DFT results

We ran DFT (PBEsol) on Li6PN (P-6m2) (1 + 1 superlattice) and found that its heat of formation is -0.47 eV/atom.
We ran PET-MAD-S 1.6 (machine-learned potential) on Ba2Ca2Ag4AsP3 (Cm, no. 8) and found that its heat of formation is -0.89 eV/atom.
We ran AM05 on InGaYP3 (P63mc, no. 186) (remark: doubtful: it includes the strain energy of another functional's geometry) and found that its heat of formation is -0.44 eV/atom.
When Ag2Al2Se3S (C2, no. 5) is calculated with rMS-RPBEl, the heat of formation is -0.60 eV/atom.
We ran hybrid DFT (HSE06) on SrNiMnZn (R3m, no. 160) and found that its heat of formation is -0.06 eV/atom.
We ran DFT-LDA on NaAlPo2 (I4/mcm, no. 140) (remark: doubtful: it includes the strain energy of another functional's geometry) and found that its heat of formation is -0.42 eV/atom.
When Lu4N2S2Se (C2/m, no. 12) is calculated with hybrid DFT (HSE06), the heat of formation is -2.03 eV/atom.
We ran SOGGA on Ce2O2Te (P-3m1, no. 164) and found that its heat of formation is -2.74 eV/atom.
When HfTaW2Mo4 (P4/mmm) is calculated with DFT (PBEsol), the heat of formation is -0.10 eV/atom.
We ran DFT (PBEsol) on BaCdGa3 (I-4m2, no. 119) and found that its heat of formation is -0.43 eV/atom.
We ran rVV10 on H6S2IBr (R3m, no. 160) and found that its heat of formation is -0.29 eV/atom.
When SnZrSSe3 (P3m1, no. 156) is calculated with rVV10, the heat of formation is -0.85 eV/atom.
We ran MACE-MPA-0 (machine-learned potential) on PbCdSnTe3 (Imm2) and found that its heat of formation is -0.35 eV/atom.
We ran SevenNet-l3i5 (machine-learned potential) on Tl2KGaF6 (Fm-3m) and found that its heat of formation is -2.44 eV/atom.
We ran DFT-LDA on Cd2Zn2Se3Te (C2, no. 5) and found that its heat of formation is -0.54 eV/atom.
We ran LAK on Pb3GeSi6 (R3m, no. 160) (remark: doubtful: it includes the strain energy of another functional's geometry) and found that its heat of formation is 0.42 eV/atom.